First-principles data

crystal & system & method & remark & result \\
\hline
wurtzite zinc(II) oxide & oxygen-site sulfur next to zinc-site sodium, q = +1, point group C1 & HSE06 at r²SCAN's lattice & - & S-O bond distance at the defect site 1.696 Å \\
monoclinic HfO₂(-111) hydroxylated to 2.3 bridged and 2.3 terminal OH groups/nm² & S atom (bonded to O and Cl, and to O of the surface; accepting an H bond from O) of intact adsorbed SOCl2, coverage = 0.76/nm2 & r²SCAN+rVV10 & partly dissociated, with a bond stretched by over 18%; at best metastable, as a reacted form is lower & r(S-O) 1.45 Å; r(S-Cl) 2.33 Å; S(adsorbate)-O(surface) bond distance 1.62 Å; H···acceptor distance of the hydrogen bond accepted from O 2.60 Å; Δz above the uppermost heavy atom of the adsorbate-free surface 0.9 Å \\